According to DD-r2SCAN, interstitial F next to interstitial O in diamond cubic Si (Fd-3m) (net spin 1 μB at charge 0 and 0 μB at charge -1, in a metastable form at charge -1) (remark: one charge is never the lowest (negative U); one charge would lose its carrier to a band) has a total mass-weighted distortion ΔQ (0/-1) of 1.51 amu^½ Å and a largest shift in atomic position between the relaxed 0 and -1 charge states of 0.26 Å.